First-principles data

Q: What does perturbation theory (r2SCAN) give for Zn4RbP3 (P4/mmm)?
A: The electronic relative permittivity εel provided to AMSET is 8.6.

Q: What does perturbation theory (r2SCAN) give for Bi2Se2S (R-3m)?
A: The electronic relative permittivity εel provided to AMSET is 14.2.

Q: What does perturbation theory (r2SCAN) give for In2S3 (R-3c)?
A: The electronic relative permittivity εel provided to AMSET is 7.9.

Q: What does perturbation theory (r2SCAN) give for Cd3Te2Se (Cc) (temperature: 600, bands: hse06, carriers: holes, doping: 19)?
A: The electronic relative permittivity εel provided to AMSET is 7.2.

Task: estimate the perturbation theory (r2SCAN) result for Bi2OS2 (P4/nmm).
Answer: electronic relative permittivity εel provided to AMSET 13.5

Task: estimate the perturbation theory (r2SCAN) result for ordered In0.75Al0.25P (I-42m) (temperature: 900, bands: hse06, carriers: electrons, doping: 19).
Answer: electronic relative permittivity εel provided to AMSET 8.9

Task: estimate the perturbation theory (r2SCAN) result for InZn3CuS5 (P1).
Answer: electronic relative permittivity εel provided to AMSET 6.2

Task: estimate the perturbation theory (r2SCAN) result for HfH2S (P-3m1) (temperature: 600, bands: hse06, carriers: electrons, doping: 19).
Answer: electronic relative permittivity εel provided to AMSET 9.6